{"compound": "21R-SiC", "system": "Cd replacing Si (Cd_Si) (site 3 of 7), with 4.76% cadmium", "method": "r²SCAN+rVV10", "remark": "doubtful: the cell isn't fully relaxed", "total spin moment per cell [μ_B]": 1.988, "maximum local spin moment [μ_B]": 0.308}
{"compound": "WMo2VTe8", "space_group": "No. 187", "system": "neutral interstitial Mo (Mo_i), 36 atoms per supercell", "method": "PBE0", "remark": "doubtful: the k-mesh, or the interpolation on it, may be too coarse", "total spin moment per cell [μ_B]": 0.500, "maximum local spin moment [μ_B]": 0.091}
{"compound": "GaSH", "space_group": "No. 1", "system": "P replacing S (P_S) (site 1 of 2), sublattice concentration 1/8", "method": "LDA", "remark": "doubtful: the moment doesn't fit the electron count, so bands are partly filled on this k-mesh", "total spin moment per cell [μ_B]": 0.886, "maximum local spin moment [μ_B]": 0.164}
{"compound": "RhCo2Ni3Al6", "space_group": "No. 38", "system": "Pd replacing Co (Pd_Co) (site 2 of 2), sublattice concentration 1/4", "method": "HSE06", "remark": "doubtful", "total spin moment per cell [μ_B]": 5.544}
{"compound": "Na2MgZrSe4", "space_group": "No. 10", "system": "neutral Mg-site vacancy (V_Mg), 32 atoms per supercell", "method": "PBEsol", "total spin moment per cell [μ_B]": 0.051, "maximum local spin moment [μ_B]": 0.006}
{"compound": "K2PbHgCl6", "space_group": "No. 146", "system": "Ba replacing K (Ba_K) (site 2 of 2), sublattice concentration 1/6", "method": "optB88-vdW", "total spin moment per cell [μ_B]": 1, "maximum local spin moment [μ_B]": 0.367}
{"compound": "MoOCl4", "space_group": "No. 79", "system": "F replacing O (F_O), sublattice concentration 1/4", "method": "rVV10", "total spin moment per cell [μ_B]": 1, "maximum local spin moment [μ_B]": 0.275}
{"compound": "ordered Cd0.25Zn0.75Se", "space_group": "No. 25", "system": "neutral Zn-site vacancy (V_Zn) (site 1 of 2), 32 atoms per supercell", "method": "PBEsol", "remark": "doubtful: the moment doesn't fit the electron count, so bands are partly filled on this k-mesh", "total spin moment per cell [μ_B]": 0.825, "maximum local spin moment [μ_B]": 0.104}
{"compound": "LiBa2Fe2N3", "space_group": "No. 15", "system": "O replacing N (O_N) (6-fold site), sublattice concentration 1/12", "method": "HSE06", "total spin moment per cell [μ_B]": 0.974, "maximum local spin moment [μ_B]": 2.775}
{"compound": "MgCd2ZnO4", "space_group": "Cm", "system": "N substituting for O (site 6 of 8), 6.25% N", "method": "r²SCAN+D3(BJ)", "total spin moment per cell [μ_B]": 1, "maximum local spin moment [μ_B]": 0.641}
{"compound": "K2BaThS4", "space_group": "No. 10", "system": "neutral Ba-site vacancy (V_Ba), 32 atoms per supercell", "method": "r2SCAN", "total spin moment per cell [μ_B]": 2, "maximum local spin moment [μ_B]": 0.285}
{"compound": "BaMnP2S8", "space_group": "No. 147", "system": "Ti replacing P (Ti_P), sublattice concentration 1/6", "method": "r2SCAN", "total spin moment per cell [μ_B]": 8.003, "maximum local spin moment [μ_B]": 3.143}
{"compound": "ordered inverse spinel Mg2TiO4", "system": "vanadium replacing Mg (6-fold site), sublattice concentration 1/8", "method": "r²SCAN+D3(BJ)", "total spin moment per cell [μ_B]": 3, "maximum local spin moment [μ_B]": 1.999}
{"compound": "Sr3NbFe2O9", "space_group": "P-3m1", "system": "neutral Fe vacancy, 45-atom cell", "method": "HSE06", "total spin moment per cell [μ_B]": 19, "maximum local spin moment [μ_B]": 4.049}
{"compound": "SiO2", "space_group": "No. 229", "system": "Ag replacing Si (Ag_Si), sublattice concentration 1/8", "method": "PBEsol+SOC", "total spin moment per cell [μ_B]": 1.005, "maximum local spin moment [μ_B]": 0.320, "maximum absolute local orbital moment [μ_B]": 0.059}
{"compound": "Ba3NiN2O", "space_group": "No. 123", "system": "S replacing N (S_N), sublattice concentration 1/8", "method": "r2SCAN", "remark": "doubtful", "total spin moment per cell [μ_B]": 7}
{"compound": "In7PAs4Sb2", "space_group": "R3m", "system": "neutral In vacancy (site 7 of 7), 42-atom cell", "method": "r²SCAN+D3(BJ)", "remark": "doubtful: the moment doesn't fit the electron count, so bands are partly filled on this k-mesh", "total spin moment per cell [μ_B]": 1.889, "maximum local spin moment [μ_B]": 0.521}
{"compound": "KCdN3O6", "space_group": "R3", "system": "neutral N vacancy, 33-atom cell", "method": "r2SCAN", "total spin moment per cell [μ_B]": 1, "maximum local spin moment [μ_B]": 0.385}
{"compound": "wurtzite ZnSe", "system": "Bi replacing Se (Bi_Se), sublattice concentration 1/18", "method": "PBEsol", "remark": "doubtful: the moment doesn't fit the electron count, so bands are partly filled on this k-mesh", "total spin moment per cell [μ_B]": 0.501, "maximum local spin moment [μ_B]": 0.097}
{"compound": "K3CrO8", "space_group": "No. 121", "system": "neutral interstitial O (O_i), 24 atoms per supercell", "method": "PBEsol+U", "total spin moment per cell [μ_B]": 2, "maximum local spin moment [μ_B]": 1.399}
{"compound": "SrHfO3", "space_group": "No. 63", "system": "Ir replacing Sr (Ir_Sr) (4-fold site), sublattice concentration 1/8", "method": "r²SCAN+D3(BJ)-ATM", "total spin moment per cell [μ_B]": 3, "maximum local spin moment [μ_B]": 2.054}
{"compound": "In5Al2PAs6", "space_group": "No. 44", "system": "neutral interstitial As (As_i), 28 atoms per supercell", "method": "HSE12", "remark": "doubtful", "total spin moment per cell [μ_B]": 1}
{"compound": "Ni2Mo3O8", "space_group": "P63mc", "system": "Si substituting for O (next to 2 Mo and 2 Ni), 1 in 16", "method": "r2SCAN", "remark": "doubtful", "total spin moment per cell [μ_B]": 6, "maximum local spin moment [μ_B]": 1.665}
{"compound": "delafossite LaCuO2", "space_group": "No. 166", "system": "Cr replacing Cu (Cr_Cu), sublattice concentration 1/8", "method": "r2SCAN", "total spin moment per cell [μ_B]": 5}
{"compound": "PbReF6", "space_group": "No. 148", "system": "neutral interstitial Re (Re_i), 32 atoms per supercell", "method": "PBEsol", "total spin moment per cell [μ_B]": 9, "maximum local spin moment [μ_B]": 1.684}
{"compound": "CdVO3", "space_group": "No. 62", "system": "neutral O-site vacancy (v_O) (4-fold site), 40 atoms per supercell", "method": "PBEsol", "total spin moment per cell [μ_B]": 8, "maximum local spin moment [μ_B]": 0.749}
{"compound": "Rb2ZrCl4Br2", "space_group": "No. 87", "system": "In replacing Zr (In_Zr), sublattice concentration 1/4", "method": "HSE06", "remark": "doubtful", "total spin moment per cell [μ_B]": 1}
{"compound": "Cs2RhF4Cl2", "space_group": "No. 139", "system": "neutral Cs-site vacancy (V_Cs), 36 atoms per supercell", "method": "PBEsol", "total spin moment per cell [μ_B]": 5, "maximum local spin moment [μ_B]": 0.704}
{"compound": "kyanite (Al2SiO5)", "system": "Bi replacing Si (Bi_Si) (site 1 of 2), sublattice concentration 1/4", "method": "rSCAN", "total spin moment per cell [μ_B]": 1, "maximum local spin moment [μ_B]": 0.236}
{"compound": "RbCrCl3", "space_group": "C2/c", "system": "neutral Cl vacancy (site 3 of 3), 40-atom cell", "method": "r2SCAN", "remark": "not the ground state", "total spin moment per cell [μ_B]": 33, "maximum local spin moment [μ_B]": 3.918}
{"compound": "HP2-SiS2", "system": "Co replacing Si (Co_Si) (site 3 of 3), sublattice concentration 1/12", "method": "r²SCAN+rVV10", "total spin moment per cell [μ_B]": 3, "maximum local spin moment [μ_B]": 1.997}
{"compound": "CaY2Se4", "space_group": "No. 10", "system": "Sb replacing Se (Sb_Se) (4-fold site), sublattice concentration 1/16", "method": "LDA", "remark": "doubtful: the moment doesn't fit the electron count, so bands are partly filled on this k-mesh", "total spin moment per cell [μ_B]": 0.872, "maximum local spin moment [μ_B]": 0.209}